Calculated properties

Task: estimate the r2SCAN result for η-Ni2Mo4C.
Answer: lowest plasmon 23.04 eV

Q: What does r2SCAN + SOC give for monoclinic vanadium(IV) telluride (VTe2) in C2/m, #12?
A: The orbital moments (spins along b, Te) is 0.011 μB, the orbital moments (spins along a, V) is -0.006 μB and the orbital moments (spins along a, Te) is 0.011 μB.

Task: estimate the r2SCAN result for orthorhombic Zn2AuHf in Cmcm, #63.
Answer: field gradient's asymmetry (Hf) 0.39, field gradient Vzz (Au) 25.0 ×10²¹ V/m² and field gradient's asymmetry (Au) 0.23

Q: What does r2SCAN with HSE06 band edges give for Mn incorporated on the Sn sublattice in orthorhombic SnZnAsP in I2_12_12_1, #24 (in the growth limit that most favours this defect) (remark: further charges may be stable)?
A: The formation energy with Fermi level at valence band top (charge 0) is 1.52 eV.

Task: estimate the HSE06 + SOC result for Ba2ZrTaS6 in P21/c.
Answer: undoped Seebeck coefficient (best conducting, 300 K) -8 μV/K and undoped Seebeck coefficient (second, 300 K) -9 μV/K

Q: What does HSE06 + SOC give for electron carriers in orthorhombic ZrCdRbF7 in Cmcm, #63?
A: The Seebeck coefficient at 900 K (doping 1e+21 per cm³) is -49 μV/K.

Task: estimate the r2SCAN with HSE06 band edges result for Ta on Zn's site in Zn2TaN3 in Cmc21 (in equilibrium with the phases into which the crystal would decompose).
Answer: formation energy with Fermi level at valence band top (charge +1) 0.30 eV

Task: estimate the r2SCAN0 result for BaEr2ZnO5 in Pnma.
Answer: energy of formation -3.25 eV/atom